{"compound": "Na2AlGaSSe3", "space_group": "P1", "method": "MACE-MPA-0 (machine-learned potential)", "modulus of rigidity (Hill average) [GPa]": 9.74, "VRH Young's modulus [GPa]": 26.37, "Poisson's ratio (Hill)": 0.353, "longitudinal sound velocity vl (polycrystalline) [km s⁻¹]": 3.610, "S-wave velocity of the polycrystalline material [km s⁻¹]": 1.718, "ΘD (elastic) [K]": 194.5}
{"compound": "Sc6GaAl", "space_group": "P-6m2", "method": "MACE-MPA-0 (machine-learned potential)", "modulus of rigidity (Hill average) [GPa]": 45.45, "VRH Young's modulus [GPa]": 108.4, "c11 [GPa]": 118.2, "c12 [GPa]": 33.42, "c13 [GPa]": 30.48, "c33 [GPa]": 105.2}
{"compound": "Pd6Au5Ag", "space_group": "P2/m", "method": "DFT (PBEsol)", "modulus of rigidity (Hill average) [GPa]": 51.88, "VRH Young's modulus [GPa]": 142.3, "Poisson's ratio (Hill)": 0.372, "longitudinal sound velocity vl (polycrystalline) [km s⁻¹]": 4.079, "S-wave velocity of the polycrystalline material [km s⁻¹]": 1.842, "ΘD (elastic) [K]": 247.2}
{"compound": "Sn4TeS7", "space_group": "P3m1", "method": "MACE-MPA-0+D3(BJ) (machine-learned potential)", "modulus of rigidity (Hill average) [GPa]": 22.24, "VRH Young's modulus [GPa]": 55.38, "c11 [GPa]": 118.2, "c12 [GPa]": 41.85, "c13 [GPa]": 11.97, "c33 [GPa]": 32.70}
{"compound": "CdZn3O4", "space_group": "P-4m2", "method": "DFT (PBEsol)", "modulus of rigidity (Hill average) [GPa]": 30.58, "VRH Young's modulus [GPa]": 85.27, "c11 [GPa]": 192.6, "c12 [GPa]": 82.76, "c13 [GPa]": 124.9}
{"compound": "CuMn3Ag2", "space_group": "Pm", "method": "PET-OMat-S (machine-learned potential)", "remark": "doubtful", "modulus of rigidity (Hill average) [GPa]": 33.33, "VRH Young's modulus [GPa]": 88.69, "Poisson's ratio (Hill)": 0.331, "longitudinal sound velocity vl (polycrystalline) [km s⁻¹]": 4.053, "S-wave velocity of the polycrystalline material [km s⁻¹]": 2.038, "ΘD (elastic) [K]": 274.0}
{"compound": "Rb2TaBr6", "space_group": "Fm-3m", "method": "PET-MAD-S 1.6 (machine-learned potential)", "modulus of rigidity (Hill average) [GPa]": 7.35, "VRH Young's modulus [GPa]": 18.70, "c11 [GPa]": 19.71, "c12 [GPa]": 10.63, "c44 [GPa]": 10.16, "Poisson's ratio (Hill)": 0.272}
{"compound": "Mg3Be2Se4Te", "space_group": "Imm2", "method": "PET-OMAD-S (machine-learned potential)", "modulus of rigidity (Hill average) [GPa]": 20.96, "VRH Young's modulus [GPa]": 55.07, "Poisson's ratio (Hill)": 0.314, "longitudinal sound velocity vl (polycrystalline) [km s⁻¹]": 4.466, "S-wave velocity of the polycrystalline material [km s⁻¹]": 2.328, "ΘD (elastic) [K]": 272.9}
{"compound": "WFe3Ni4", "space_group": "I4/mmm", "method": "MACE-MPA-0 (machine-learned potential)", "modulus of rigidity (Hill average) [GPa]": 110.9, "VRH Young's modulus [GPa]": 283.6, "c11 [GPa]": 309.4, "c12 [GPa]": 182.8, "c13 [GPa]": 145.5, "c33 [GPa]": 359.9}
{"compound": "SnSe2", "space_group": "R-3m", "method": "r²SCAN+D3(BJ)", "modulus of rigidity (Hill average) [GPa]": 18.44, "VRH Young's modulus [GPa]": 46.14, "c11 [GPa]": 111.1, "c12 [GPa]": 27.27, "c13 [GPa]": 10.85, "c33 [GPa]": 26.62}
{"compound": "Sc5Ag4Cd", "space_group": "P4/mmm", "method": "HSE06 hybrid DFT", "modulus of rigidity (Hill average) [GPa]": 36.53, "VRH Young's modulus [GPa]": 95.10, "c11 [GPa]": 114.2, "c12 [GPa]": 65.59, "c13 [GPa]": 67.09, "c33 [GPa]": 94.49}
{"compound": "CaScAg2Ge2", "space_group": "P-3m1", "method": "MACE-MPA-0 (machine-learned potential)", "modulus of rigidity (Hill average) [GPa]": 32.71, "VRH Young's modulus [GPa]": 83.79, "c11 [GPa]": 136.2, "c12 [GPa]": 68.34, "c13 [GPa]": 30.89, "c33 [GPa]": 78.67}
{"compound": "Ti4SnSiC2", "space_group": "P-6m2", "method": "PET-OMat-S (machine-learned potential)", "modulus of rigidity (Hill average) [GPa]": 101.3, "VRH Young's modulus [GPa]": 247.3, "c11 [GPa]": 265.5, "c12 [GPa]": 86.05, "c13 [GPa]": 82.11, "c33 [GPa]": 295.5}
{"compound": "CoRuAl", "space_group": "P3m1", "method": "PET-OMat-S (machine-learned potential)", "modulus of rigidity (Hill average) [GPa]": 84.46, "VRH Young's modulus [GPa]": 217.0, "c11 [GPa]": 280.4, "c12 [GPa]": 128.8, "c13 [GPa]": 88.12, "c33 [GPa]": 338.8}
{"compound": "Mn4P3", "space_group": "C2/m", "method": "PET-OMat-S (machine-learned potential)", "modulus of rigidity (Hill average) [GPa]": 74.51, "VRH Young's modulus [GPa]": 188.7, "Poisson's ratio (Hill)": 0.266, "longitudinal sound velocity vl (polycrystalline) [km s⁻¹]": 6.155, "S-wave velocity of the polycrystalline material [km s⁻¹]": 3.475, "ΘD (elastic) [K]": 502.4}
{"compound": "CsNaPdSi2", "space_group": "P-6m2", "method": "DFT-LDA", "modulus of rigidity (Hill average) [GPa]": 9.31, "VRH Young's modulus [GPa]": 24.92, "Poisson's ratio (Hill)": 0.339}
{"compound": "Re3TiS4Te4", "space_group": "R3m", "method": "MACE-MPA-0 (machine-learned potential)", "modulus of rigidity (Hill average) [GPa]": 27.51, "VRH Young's modulus [GPa]": 72.55, "c11 [GPa]": 116.5, "c12 [GPa]": 52.41, "c13 [GPa]": 42.88, "c33 [GPa]": 95.60}
{"compound": "Y6MoO12", "space_group": "R-3", "method": "DFT (PBEsol)", "modulus of rigidity (Hill average) [GPa]": 69.12, "VRH Young's modulus [GPa]": 180.3, "c11 [GPa]": 241.1, "c12 [GPa]": 123.2, "c13 [GPa]": 97.00}
{"compound": "ZnPd3", "space_group": "P6_3/mmc", "system": "with the lattice vectors of MnPd3", "method": "PET-OMat-S (machine-learned potential)", "modulus of rigidity (Hill average) [GPa]": 30.54, "VRH Young's modulus [GPa]": 85.69, "c11 [GPa]": 182.8, "c12 [GPa]": 135.9, "c13 [GPa]": 114.3, "c33 [GPa]": 231.2}
{"compound": "Nb2TaVGe2", "space_group": "Immm", "method": "MACE-MPA-0 (machine-learned potential)", "modulus of rigidity (Hill average) [GPa]": 63.89, "VRH Young's modulus [GPa]": 170.9, "Poisson's ratio (Hill)": 0.338, "longitudinal sound velocity vl (polycrystalline) [km s⁻¹]": 5.229, "S-wave velocity of the polycrystalline material [km s⁻¹]": 2.590, "ΘD (elastic) [K]": 341.0}
{"compound": "Hf5Fe4Cu", "space_group": "P4/mmm", "method": "PET-OMat-S (machine-learned potential)", "modulus of rigidity (Hill average) [GPa]": 68.36, "VRH Young's modulus [GPa]": 178.3, "c11 [GPa]": 272.6, "c12 [GPa]": 89.67, "c13 [GPa]": 99.19, "c33 [GPa]": 245.4}
{"compound": "Co2FeAl4", "space_group": "I4mm", "method": "MACE-MPA-0 (machine-learned potential)", "modulus of rigidity (Hill average) [GPa]": 36.12, "VRH Young's modulus [GPa]": 97.45, "Poisson's ratio (Hill)": 0.349}
{"compound": "Nb4PbC2", "space_group": "R-3m", "method": "PET-MAD-S 1.6 (machine-learned potential)", "remark": "doubtful: the cell is unstable against strain in DFT", "modulus of rigidity (Hill average) [GPa]": 61.93, "VRH Young's modulus [GPa]": 164.2, "c11 [GPa]": 266.5, "c12 [GPa]": 96.11, "c13 [GPa]": 111.3, "c33 [GPa]": 245.7}
{"compound": "LaNi4Ag", "space_group": "F-43m", "system": "with the lattice vectors of LaPt4Ag", "method": "PET-OMat-S (machine-learned potential)", "modulus of rigidity (Hill average) [GPa]": 6.74, "VRH Young's modulus [GPa]": 18.49, "c11 [GPa]": 44.51, "c12 [GPa]": 13.65, "c44 [GPa]": 3.58, "Poisson's ratio (Hill)": 0.371}
{"compound": "FeCoPd2", "space_group": "P3m1", "method": "EAM (force field)", "modulus of rigidity (Hill average) [GPa]": 53.47, "VRH Young's modulus [GPa]": 145.6, "c11 [GPa]": 261.1, "c12 [GPa]": 161.6, "c13 [GPa]": 117.1, "c33 [GPa]": 266.1}
{"compound": "ZrIr2Si", "space_group": "Cmcm", "method": "PET-OMat-S (machine-learned potential)", "modulus of rigidity (Hill average) [GPa]": 94.07, "VRH Young's modulus [GPa]": 247.4, "Poisson's ratio (Hill)": 0.315, "longitudinal sound velocity vl (polycrystalline) [km s⁻¹]": 5.121, "S-wave velocity of the polycrystalline material [km s⁻¹]": 2.661, "ΘD (elastic) [K]": 353.8}
{"compound": "Al6C3N2", "space_group": "R-3m", "method": "DFT (PBEsol)", "modulus of rigidity (Hill average) [GPa]": 105.2, "VRH Young's modulus [GPa]": 262.0, "c11 [GPa]": 318.5, "c12 [GPa]": 130.1, "c13 [GPa]": 63.69, "c33 [GPa]": 387.3}
{"compound": "SiGe", "space_group": "Pmma", "method": "DFT (PBEsol)", "modulus of rigidity (Hill average) [GPa]": 56.04, "VRH Young's modulus [GPa]": 136.6, "Poisson's ratio (Hill)": 0.219, "HV (empirical estimate) [GPa]": 8.462, "longitudinal sound velocity vl (polycrystalline) [km s⁻¹]": 6.297, "S-wave velocity of the polycrystalline material [km s⁻¹]": 3.776}
{"compound": "Pd5Ag2Sb", "space_group": "I4/mmm", "method": "PET-OMat-S (machine-learned potential)", "modulus of rigidity (Hill average) [GPa]": 37.96, "VRH Young's modulus [GPa]": 103.8, "c11 [GPa]": 173.5, "c12 [GPa]": 92.76, "c13 [GPa]": 122.0, "c33 [GPa]": 153.0}
{"compound": "V7Ag", "space_group": "I4/mmm", "method": "MACE-MPA-0 (machine-learned potential)", "modulus of rigidity (Hill average) [GPa]": 41.44, "VRH Young's modulus [GPa]": 113.3, "c11 [GPa]": 191.9, "c12 [GPa]": 115.5, "c13 [GPa]": 116.3, "c33 [GPa]": 198.0}
{"compound": "SrPdNiZn5", "space_group": "Imm2", "method": "PET-OMat-S (machine-learned potential)", "modulus of rigidity (Hill average) [GPa]": 22.01, "VRH Young's modulus [GPa]": 57.86, "Poisson's ratio (Hill)": 0.315, "longitudinal sound velocity vl (polycrystalline) [km s⁻¹]": 3.529, "S-wave velocity of the polycrystalline material [km s⁻¹]": 1.835, "ΘD (elastic) [K]": 231.5}
{"compound": "Fr2PdF5", "space_group": "P4/mmm", "method": "PET-MAD-S 1.6 (machine-learned potential)", "modulus of rigidity (Hill average) [GPa]": 15.70, "VRH Young's modulus [GPa]": 40.28, "c11 [GPa]": 46.78, "c12 [GPa]": 8.07, "c13 [GPa]": 24.92, "c33 [GPa]": 100.9}